First-principles data

Task: estimate the HSE06-D3(BJ)//r2SCAN+rVV10 result for the etch step (*Ge)(*GeH)2GeH + I(g) → (*Ge)(*GeH)2Ge• + HI(g) (I• taking H) on Ge(110) with a single hydrogen atom chemisorbed on each first-layer germanium atom (1.36 nm² cell) (remark: not checked against measurements; without the halogen atom's spin-orbit coupling).
Answer: ΔE_ads prior to reaction (< 0 when bound) -0.73 eV and ΣE(isolated products) − ΣE(isolated reactants) -0.25 eV